Calculated properties

Task: estimate the HISS result for an O vacancy–N complex near the amorphous Al2O3/bixbyite In2O3(001) interface (2.4 Å into the bixbyite In2O3 from interface 1) (remark: one site in one model; shallow levels aren't counted).
Answer: stable charge with the Fermi level at the VBM of bixbyite In2O3 3 e and stable charge with the Fermi level at the CBM of bixbyite In2O3 -1 e